## formation of Ir(acac)* and acac* from Ir(acac)2* on Ir(211), acac: acetylacetonate
r2SCAN+rVV10//rev-vdW-DF2 results
remark: the same calculation in rev-vdW-DF2 missed its lab check; the saddle is mainly another motion than the bond's breaking
intrinsic activation energy of the surface step, from the adsorbed reactant: 0.60 eV

## β-Si3N4(0001) functionalized with NH2 at 6.0/nm² and NH at 6.0/nm², band of the Si-N stretch of NH bonded to Hf and Si (mixed with the motion of the slab's own bonds; one mode per cell) at the reacting site after the step N-H* + Hf(NMe2)4 → N-Hf(NMe2)3* + HNMe2, cell area 1.5 nm²
DFT (PBEsol) results
remark: the product may have lower forms
average length of the bonds undergoing the stretching vibration: 1.711 Å